Simulation summary

a mean-field microkinetic model on RPBE//rev-vdW-DF2 (worse than guessing on published processes) gives thermal ALD of iridium films on Ir(100) from the β-diketonate precursor Ir(acac)(CO)₂ with H₂O as the second reactant (doses: 10 Pa for 2 s then 100 Pa for 10 s, with 5 s purges, acac: acetylacetonate) (remark: this model missed its lab check; the model has no sink for the precursor's carbon, so any that stays limits growth; self-limited growth) a net GPC (Ir, 200 °C) of 1.1 atoms/nm², a net GPC (Ir, 300 °C) of 1.8 atoms/nm² and a net GPC (Ir, 400 °C) of 2.2 atoms/nm².